We ran PET-OMat-S (machine-learned potential) on the Ir-Rh-Ni-Al compound IrRhNi2Al4 [P4/mmm, tetragonal] (remark: without LO-TO splitting) and found that its top optical phonon is 403 cm-1.

When CaZrO3 (calcium zirconium oxide) [Cmcm, orthorhombic] is calculated with SevenNet-l3i5 (machine-learned potential) (remark: without LO-TO splitting), the top optical phonon is 685 cm-1.

We ran DFT-PBEsol on CaLa2Te3 (calcium lanthanum telluride) [P-3m1, trigonal] (remark: without LO-TO splitting) and found that its top optical phonon is 170 cm-1.

We ran MACE-MPA-0 (machine-learned potential) on the Ca-Sc-Ni compound CaSc4Ni5 [P4/mmm, tetragonal] (remark: without LO-TO splitting) and found that its top optical phonon is 230 cm-1.

We ran DFT-PBEsol on InAl3N2P2 [P3m1, trigonal] (remark: without LO-TO splitting) and found that its top optical phonon is 682 cm-1.

We ran DFT-PBEsol on BaVF6 (barium vanadium fluoride) [R-3m, rhombohedral] (remark: without LO-TO splitting) and found that its top optical phonon is 606 cm-1.

We ran PET-MAD-S 1.6 (machine-learned potential) on CsRbCd2P2 (cesium rubidium cadmium phosphide) [P-3m1, trigonal] (remark: without LO-TO splitting) and found that its top optical phonon is 258 cm-1.

We ran MACE-MPA-0 (machine-learned potential) on the Ni-Au compound NiAu2 [I4/mmm, tetragonal] (remark: without LO-TO splitting) and found that its top optical phonon is 182 cm-1.

When the Hf-Ta-Mn compound HfTaMn2 [P4/mmm, tetragonal] is calculated with MACE-MPA-0 (machine-learned potential) (remark: without LO-TO splitting), the top optical phonon is 249 cm-1.

We ran PET-OMat-S (machine-learned potential) on the Cu-Al compound Cu3Al4 [R3m, rhombohedral] (remark: without LO-TO splitting) and found that its top optical phonon is 331 cm-1.

We ran PET-OMat-S (machine-learned potential) on the Ni-Cu compound Ni8Cu [I4/mmm, tetragonal] (remark: without LO-TO splitting) and found that its top optical phonon is 265 cm-1.

When the Ag-Cu compound AgCu5 [P4/mmm, tetragonal] is calculated with DFT-PBEsol (remark: without LO-TO splitting), the top optical phonon is 250 cm-1.

When CaYAgS3 (calcium yttrium silver sulfide) [P2_1/m, monoclinic] is calculated with MACE-MPA-0 (machine-learned potential) (remark: without LO-TO splitting), the top optical phonon is 288 cm-1.

When the Zr-In-Al compound ZrInAl2 [I-4m2, tetragonal] is calculated with PET-MAD-S 1.6 (machine-learned potential) (remark: without LO-TO splitting), the top optical phonon is 304 cm-1.

When Ti4AlSb (titanium aluminum antimonide) [C2/m, monoclinic] is calculated with MACE-MPA-0 (machine-learned potential) (remark: without LO-TO splitting), the top optical phonon is 246 cm-1.

We ran EAM (force field) on the Mg-Pd-Au compound MgPdAu6 [I4/mmm, tetragonal] (remark: without LO-TO splitting) and found that its top optical phonon is 307 cm-1.